Calculated properties

We ran r²SCAN molecular dynamics on the recoil ejection of H2O from the surface of (0001) surface of α-quartz SiO₂ bearing 9.7 geminal silanols per nm², with 0.7 HF per nm² added (centre-of-mass kick of H₂O away from the surface along its normal, not covalently bonded, O lying 0.68 Å below the highest atom, 1.44 nm² cell, 0 K) (remark: not checked against measurements; may be off, as the trajectory didn't conserve energy well) and found that its estimated outward kinetic energy Ek retained by H₂O after ejection by a recoil of 0.7894 eV is 0.00 eV.